{"formula": "D03-ordered triiron aluminide", "case": "substitutional mercury impurity at the aluminum site (Hg_Al), 1 in 8", "xc": "DFT (r2SCAN)", "ΔE_sub [eV]": 2.22}
{"formula": "half-Heusler MgPdSb", "sg": "F-43m", "case": "(110) slab, 19.9 Å film", "xc": "vdW-DF2", "calculated bandgap [eV]": 0.00}
{"formula": "Fe3Co4Ge2", "sg": "P-3m1", "case": "(0001) surface, 22.1 Å film", "xc": "DFT (PBEsol)", "magnetization M [Bohr magnetons per atom]": 1.44}
{"formula": "Al7P4As3", "sg": "Cm", "xc": "HSE12s", "calculated widest DOS gap near the Fermi level E_F [eV]": 2.089, "calculated energy gap between occupied and unoccupied states [eV]": 2.089}
{"formula": "Ta2V3Cu", "sg": "R-3m", "xc": "SG4", "density of states within about 0.4 eV of the Fermi energy [states/eV per atom]": 1.155}
{"formula": "Sr3CaS2Cl4", "sg": "Pm", "xc": "r²SCAN+D3(BJ)", "remark": "doubtful", "hole effective mass (harmonic mean over directions) [m₀]": 1.217}
{"formula": "SrZn3Ga", "sg": "I4mm", "case": "neutral interstitial zinc (Zn_i), 25-atom cell, from the pure elements", "xc": "hybrid DFT (HSE06)", "remark": "doubtful: it includes the strain energy of another functional's geometry", "E_f [eV]": 1.39}
{"formula": "Ag2In", "case": "(101) film, about 8 Å thick ({610} on the underlying cubic axes), with Au for the outermost In", "xc": "DFT (r2SCAN)", "density of states within about 0.2 eV of the Fermi energy [states/eV per atom]": 0.311}